Simulation summary

| formula | space group | system | theory | remark | result |
|---|---|---|---|---|---|
| 1T-HfSe2 | P-3m1 | - | HSE06+D3 | - | mean atomic volume 26 Å³ per atom |
| Sn8GeC7 | P-4 | - | r²SCAN | - | near-Fermi-level density of states (DOS, window half-width ≈ 0.4 eV) 0.335 states/eV per atom |
| MnRh2Al4 | P4/mmm | on the lattice of MnRh2Cd4 | BLYP | - | magnetization M 0.0 Bohr magnetons per atom |
| Nb4W5Co | P4/mmm | - | r²SCAN | - | theoretical Eg 0.0 eV |
| Ga2AlN2P | Imm2 | +0.5% biaxial strain in the (010) plane | HSE | - | onset of the high-absorption region (α ≥ 10/μm) 3.830 eV; spectral reflectance at 589 nm 20.55 %; n(589 nm) 2.658; extinction coefficient k at 589 nm 0.021; n(193 nm) 2.888; extinction coefficient k at 193 nm 1.877 |
| RbSeO4F | P-1 | on the lattice of RbSO4F | M08-SO | - | theoretical minimum direct band gap 9.103 eV |
| C5Cl2BrI2N | P2_1/c | - | rVV10 | without LO-TO splitting | top zone-centre optical mode 1450 cm^-1 |
| Pb3Cd2Te5 | R-3m | - | r²SCAN | - | mean atomic volume 32 Å³ per atom |